Calculated properties

## Ru₄NiRh₃P₄ (ruthenium nickel rhodium phosphide) (P-43m)
DFT-PBEsol results
shear modulus (Hill average): 78.32 GPa
Young's modulus (Hill average): 213.2 GPa
elastic constant C11: 481.5 GPa
elastic constant C12: 143.7 GPa
elastic constant C44: 44.11 GPa
Poisson's ratio (Hill average): 0.361